First-principles data

Tl2Pb2Se3 in C2/m, (110) surface, 12.4 Å film
functional: GAM
electron affinity: 3.39 eV

MgMnF4 in C2/c, (110) surface, 9.2 Å film
functional: PBEsol
electron affinity: 2.69 eV